Calculated properties

BEEF-vdW predicts that the (101) surface of Nb2WSi2 (P4/mbm) (9.3 Å film) (remark: doubtful: it includes the strain energy of another functional's geometry) has a surface energy per unit area of 2.55 J m-2. HSE06 hybrid DFT predicts that the (110) surface plane of Nb5W3 (P4/mmm) (thickness t = 11.4 Å) (remark: doubtful: it includes the strain energy of another functional's geometry) has a surface energy per unit area of 2.79 J m-2.